Task: estimate the ωB97M-V with measured sublimation enthalpies result for the reaction Ru(Me-amd)2(CO)2(g) → Ru(s) + 2 CH3NC(CH3)NCH2(g) + 2 CO(g) + H2(g) (Me-amd: N,N'-dimethylacetamidinate) (remark: this method missed its lab check).
Answer: ΔH_rxn(298 K) 3.10 eV

Q: What does ωB97M(2) with measured sublimation enthalpies and rev-vdW-DF2's formation energy of the solid give for the overall reaction Mo(CO)₆(g) + 2 SiH₃N(CH₃)₂(g) = MoSi₂(s) + 2 HN(CH₃)₂(g) + 6 CO(g) + 2 H₂(g) (remark: the same calculation in ωB97M-V missed its lab check)?
A: The ΔH_rxn(298 K) is 1.94 eV.

Q: What does ωB97M-V with measured sublimation enthalpies give for the reaction W((CH3)3CN)2(N(CH3)2)2(g) → W(s) + 3/2 CH3C(CH2)CH3(g) + 2 CH3NCH2(g) + 2 HCN(g) + 3 H2(g) (remark: this method missed its lab check)?
A: The ΔH_rxn(298 K) is 5.73 eV.

Q: What does ωB97M-V with measured sublimation enthalpies and rev-vdW-DF2's formation energy of the solid give for the reaction TiBr4(g) + 13/3 Al(CH3)3(g) + 13/2 H2(g) → Al3Ti(s) + 4/3 AlBr3(g) + 13 CH4(g) (remark: this method missed its lab check)?
A: The ΔH_rxn(298 K) is -9.30 eV.